Calculated properties

Calculations on a neutral Cs interstitial in Cs2BiCl5 in I4mm (32-atom cell) with DD-r2SCANH (remark: doubtful) yield a calculated width of the largest electronic gap close to EF of 3.253 eV. With GGA-PBEsol, we obtain for In(Mg) (next to 4 Mg and 12 Zn) in Mg₃TiZn₈ in P3m1, trigonal (1/9 substitution) a density of electronic states g(E) within roughly 0.4 eV on either side of the Fermi level of 0.522 states/eV per atom. With r²SCAN, we obtain for LaNiCu₂ in R3m, rhombohedral a lattice parameter a of 4.150 Å and a unit cell dimension c of 14.43 Å. With r²SCAN, we obtain for Hf₃GeCN in P3̄m1, trigonal a lattice parameter a of 3.252 Å and a unit cell dimension c of 18.75 Å. With HSE06, we obtain for neutral Vac(Mg) in BaMg₂PtSi in I4mm, tetragonal (25-atom simulation cell) (remark: doubtful: the average over energy may be far from the value at the Fermi level itself, and can even change the other way) a density of electronic states g(E) within roughly 0.4 eV on either side of the Fermi level of 0.386 states/eV per atom. Calculations on Sc2Ni2Zn in Immm with mBEEF yield a density of electronic states g(E) within roughly 0.2 eV on either side of the Fermi level of 0.602 states/eV per atom. Calculations on the (11-20) surface of Y3C in R-3m (7.1 Å film) with optB88-vdW (remark: doubtful: it includes the strain energy of another functional's geometry) yield an E_surf of 1.19 J/m^2. Calculations on the (100) surface of TiNbGe in I4/mmm, tetragonal (thickness t = 11.2 Å) with vdW-DF2 yield a density of electronic states g(E) within roughly 0.2 eV on either side of the Fermi level of 0.974 states/eV per atom. With rev-vdW-DF2, we obtain for TiMoS₄ in Cm, monoclinic a density of electronic states g(E) within roughly 0.4 eV on either side of the Fermi level of 0.389 states/eV per atom. With r²SCAN, we obtain for the (010) surface of Ca2AgCu2 in C2/c (5.6 Å film) (remark: doubtful) a density of electronic states g(E) within roughly 0.2 eV on either side of the Fermi level of 0.452 states/eV per atom. With GGA-PBEsol, we obtain for the (10-10) surface of hexagonal CsVCl3 in P63/mmc (12.4 Å film) (remark: not the ground state) an E_surf of 0.11 J/m^2. Calculations on neutral Hf(Zn) (site 1 of 3) in Hf₄AuZn₃ in Pmm2, orthorhombic (32-atom simulation cell, with respect to the elemental phases) with GGA-PBEsol yield a formation energy of 1.30 eV.